| Crystal | Space group | Method | ρ × λ (worst axis) [×10⁻¹⁶ Ω m²] |
|---|---|---|---|
| YCuBN | P4/nmm | r2SCAN | 23.9 |